Calculated properties

compound & space group & system & method & remark & result \\
\hline
RbMoSbO$_6$ & Ima2 & - & phonons at Γ and the response to a field (r²SCAN) & - & zero-frequency dielectric constant ε(0) given to AMSET 18.1; effective polar phonon energy 51 meV \\
ordered Ge$_{0.5}$Si$_{0.5}$O$_2$ & I$\bar{4}$ & (100) surface plane & DFT-r2SCAN & - & surface energy 1.20 J m-2 \\
Na2PtS2 & Cmc21 & (001) surface & r²SCAN+rVV10 & - & surface energy 0.39 J m-2 \\
PtGeS & Pca2$_1$ & - & r²SCAN+rVV10 with the gap of HSE06, with independent particles & - & k$_{film}$(193 nm) 2.16; real part of the film's complex refractive index at 193 nm 1.97 \\
chalcopyrite BeSnAs$_2$ & I$\bar{4}$2d & - & HSE06 with spin-orbit coupling where it matters, at 300 K & - & HSE06 electron DOS mass 0.69 m_0 \\
NiGeO3 & R3c & - & r²SCAN+U & - & theoretical bandgap energy 2.23 eV \\
intermetallic ThCo$_2$Al$_{10}$ & Cmcm & - & r²SCAN, for the best-conducting or the mean polarisation & above a zero of ε1 at 1.10 eV that is too damped to count & lowest plasmon excitation energy (polarization-averaged or polarized along the best-conducting direction) 16.62 eV \\
intermetallic PrPdAl & P$\bar{6}$2m & - & anisotropic Eliashberg theory in PBEsol & - & anisotropic Eliashberg T$_c$ 1.0 K \\
silver zinc indium selenide AgZnInSe$_3$ & Cm & - & AMSET without the carriers' screening of phonons (r²SCAN's bands fitted to HSE06's, with spin-orbit coupling) & - & ratio of POP to total scattering rate for electrons in the pristine crystal at T = 600 K 96 %; best-to-worst-axis S²σ ratio at 600 K from AMSET, at the electron concentration that maximizes the best-axis S²σ 1.1; peak n-type thermoelectric power factor S²σ at 600 K along the most favorable axis, from AMSET 5.5 μW/(cm K²); electrical conductivity σ calculated with AMSET for 10¹⁹ cm⁻³ electron doping at 600 K 267 S/cm; μ$_e$ (n = 10¹⁹ cm⁻³, 600 K, AMSET) 166 cm2/V·s \\
lithium scandium oxide Li$_3$ScO$_3$ & R$\bar{3}$ & - & DFT-r2SCAN & - & magnetic moment 0.00 Bohr magnetons per atom \\
Ca$_2$Si$_5$N$_8$ & Cc & (110) surface plane & DFT-r2SCAN & may be polar & surface energy 2.24 J m-2 \\
Hf$_2$PbC MAX phase & - & - & DFT-r2SCAN & - & r2SCAN superconducting coherence length in the clean limit 2011 nm; defect-free London length λ$_L$ with the r2SCAN functional 44 nm; electron–phonon coupling constant times mean square phonon energy in r2SCAN 320 meV²; Allen-Dynes logarithmic average frequency ω$_{ln}$ calculated with the r2SCAN functional 15.4 meV \\